| Formula | Case | Functional | Remark | Distance from the attacked Si to the leaving O [Å] | Distance from the attacked Si to the molecule's S [Å] | Distance from the molecule's S to the transferred H [Å] | Distance from the leaving O to the transferred H [Å] |
|---|---|---|---|---|---|---|---|
| amorphous phase of HfSiO4 | reaction Si-O + H2S → Si-SH + H-O of one molecule with one Si-O bond, at one 1.61 Å bond picked for a low transition state and for a low product, with the attacked Si bonded to 4 O, and the leaving O to 1 Si and 1 Hf at an angle of 137° to the bond, in the product | r2SCAN+rVV10 | a learned potential made the glass; other bonds change too; the attacked bond doesn't fully break | 1.79 | 2.45 | 2.61 | 0.98 |